Simulation summary

| crystal | space group | case | functional | result |
|---|---|---|---|---|
| MgCdZn2S4 | No. 111 | ε_biax = +1% in the (001) plane | PET-OMAD-S (machine-learned potential) | energy relative to the unstrained cell 0.876 meV/atom; mean in-plane stress, positive in tension 0.655 GPa |
| TiV2S4Se2 | No. 164 | - | vdW-DF-cx | calculated band gap 0.00 eV |
| TiAuAl2 | No. 123 | - | vdW-DF-cx | volume 15.6 Å³ per atom |
| Ti3Sn | No. 221 | ε_biax = -1.6% in the (001) plane | r²SCAN+SOC | volume 17.8 Å³ per atom |